Computed values

baddeleyite-type HfO2, interstitial Ti atom, net magnetization 0 μB (q = +4), 1 μB (q = +3) by HSE (remark: such values missed their lab check) -> Franck–Condon energy E_FC in final charge state +4, from the ground-state geometry of initial charge state +3 1.39 eV, S_HR in charge state +4, from the geometry of charge state +3 39, ħΩ (charge +4, +4/+3 configuration coordinate) 31 meV, Franck–Condon energy E_FC in final charge state +3, from the ground-state geometry of initial charge state +4 1.29 eV, S_HR in charge state +3, from the geometry of charge state +4 46, ħΩ (charge +3, +4/+3 configuration coordinate) 24 meV